Simulation summary

[PBEsol] triclinic TeSe₃O [P1] (remark: doubtful): hole conductivity effective mass (directional harmonic mean) = 0.741 m_0
[r²SCAN+rVV10] tetragonal AgPbSeF [P4/nmm], (001) plane strained biaxially by +1%: hole conductivity effective mass (directional harmonic mean) = 0.610 m_0
[r2SCAN] LiCu7O4 [C2/m] (remark: doubtful): hole conductivity effective mass (directional harmonic mean) = 0.527 m_0
[r²SCAN+D3(BJ)] monoclinic C₄H₉NO₄Se [Pc], at p = 2 GPa: hole conductivity effective mass (directional harmonic mean) = 1.679 m_0